r2SCAN meta-GGA gives TiP2O7 (titanium pyrophosphate) [P2_1/c] a formation enthalpy of -2.69 eV per atom.
r2SCAN meta-GGA gives FeB-type MnB [Pnma] a ρ of 6.56 g cm⁻³, an energy above the convex hull of competing phases of -81 meV per atom, an E_coh per atom of 5.18 eV per atom and a density of states at the Fermi energy of 0.19 per eV per atom. As measured, MnB (Pnma) has a density of 6.37 g/cm³ (X-ray density).
r2SCAN meta-GGA predicts that Na2ZnGeTe4 [I-4] has a formation enthalpy of -0.60 eV per atom.
r2SCAN+rVV10 gives Cs4HfSeS3 [P-43n] a formation enthalpy of -1.62 eV per atom.
DFT (PBEsol) predicts that the (11-20) surface of Ta3WN4 [P-6m2] has a surface energy of 2.65 J/m2.
r2SCAN+rVV10 predicts that SiP2O7NH3 [P3] has a net spin moment of 0.00 μB/atom.
DD-RSH-CAM with spin-orbit coupling gives Cs2Cd3S4 [Ccce] a computed energy gap of 3.89 eV.
r2SCAN meta-GGA gives Na2Lu4Si8PN17 [P1] an incompressibility of 182 GPa.
r2SCAN meta-GGA predicts that Pb3SnO5 [Pmc2_1] (remark: without LO-TO splitting) has a highest optical phonon frequency at Γ of 658 cm⁻¹.
r2SCAN meta-GGA gives Na2Nb4O5Cl2 [I4/mmm] a formation enthalpy of -2.29 eV per atom.
HSE06 hybrid DFT predicts that La3Cu3Sb4 [I-43d] has a computed energy gap of 0.52 eV.
HSE06 hybrid DFT predicts that SrMgCl4 [I4_1/a] has a computed smallest direct gap of 6.70 eV.
HSE06 hybrid DFT predicts that K15Ga15O28(NH2)F3 [P1] has a computed energy gap of 4.29 eV.
HSE06 hybrid DFT predicts that Ta2FeRu3Al2 [P-4m2] has a computed smallest direct gap of 0.77 eV and a computed band gap with SOC of 0.73 eV.
r2SCAN meta-GGA gives Cu2WTe4 [I-42m] an average volume per atom of 29.3 A^3/atom.
HSEsol predicts that Cs3Cu3Mg2CdTe6 [F222] has an average volume per atom of 30.8 A^3/atom.